Zn8S5Se3 (space group P3m1), +2% biaxial strain in the (0001) plane / PET-MAD-S 1.6 (machine-learned potential) / elastic strain energy: 7.107 meV atom⁻¹ / ⟨σ_∥⟩ (tension positive): 2.677 GPa
HfZrSSe3 (space group P3m1), -0.75% biaxial strain in the (0001) plane / PBE+D3(BJ) / lowest Γ-point phonon frequency excluding acoustic modes (imaginary reported as negative): 27.62 1/cm
LuNbS4 (space group I-4m2), at 3 GPa / PBE / volume: 22.4 Å³ per atom
Sb2O5 (space group P21/c), -0.8% biaxial strain in the (100) plane / HSE06 / theoretical bandgap energy: 1.98 eV [lab value: Sb2O5 (phase not stated): band gap 3.0 eV (anodic passive film on the metal)]
LiAg2 (space group P-3m1) / optB88-vdW / formation enthalpy: -0.12 eV atom⁻¹
HfSn2SiO8 (space group C2/m) / GW (G0W0@PBE) / theoretical bandgap energy: 3.72 eV
ordered ZnS0.75Se0.25 (space group P3m1), +1% biaxial strain parallel to (11-20) / CHGNet 0.3.0 (machine-learned potential) / volume: 21.2 Å³ per atom
TlGaTi2S6 (space group Pmm2), -1.5% strain along [100], no Poisson relaxation / PBEsol / theoretical E_g^dir: 0.478 eV
Ge4S2SeTe, sheet / PBE / average electron effective mass: 0.20 mₑ
ScPdC2 (space group P4/nmm), cell parameters taken from ScAgC2 / PBE / average DOS within approximately ±0.2 eV of the Fermi level: 0.419 states/eV per atom
Y2Se3, two-dimensional (2D) nanosheet / GLLB-SC / theoretical E_g^dir: 4.325 eV
CoAl (space group P-3m1) / PW91 / average DOS within approximately ±0.4 eV of the Fermi level: 0.857 states/eV per atom / maximum atom-resolved spin moment: 1.079 μB